Compound; Space group; System; Method; Result; measured
trigonal GaAlN2; P3m1, No. 156; -1.2% biaxial strain in the (0001) plane; DFT (PBE); "a-axis lattice constant 3.134 angstrom; c lattice constant 15.51 angstrom; ρ 4.710 g/cm³; average distance from each atom to its closest neighbor 1.915 angstrom; shortest Ga nearest-neighbour distance 1.934 angstrom; maximum first-shell Ga–neighbour separation r_max 1.982 angstrom"; -
stishovite (SiO2); P42/mnm; at 6 GPa; DFT (PBE); "a-axis lattice constant 4.196 angstrom; c lattice constant 2.683 angstrom; ρ 4.224 g/cm³; average distance from each atom to its closest neighbor 1.768 angstrom; shortest Si nearest-neighbour distance 1.768 angstrom; maximum first-shell Si–neighbour separation r_max 1.815 angstrom"; SiO2 (stishovite, P42/mnm) at ambient pressure: a = 4.178 Å (296 K, X-ray diffraction), density = 4.287 g/cm³ (X-ray density)
tetragonal MoAl2; P4/mmm, No. 123; -; DFT (PBE); "a-axis lattice constant 4.564 angstrom; c lattice constant 2.760 angstrom; ρ 4.330 g/cm³; average distance from each atom to its closest neighbor 2.667 angstrom; shortest Mo nearest-neighbour distance 2.667 angstrom; maximum first-shell Mo–neighbour separation r_max 2.760 angstrom"; -
orthorhombic TiWSi4; F222, No. 22; +1.6% biaxial strain in the (001) plane; DFT (PBEsol); "a-axis lattice constant 4.728 angstrom; b lattice parameter 8.325 angstrom; c lattice constant 8.464 angstrom; ρ 6.860 g/cm³; average distance from each atom to its closest neighbor 2.500 angstrom; shortest Ti nearest-neighbour distance 2.540 angstrom"; -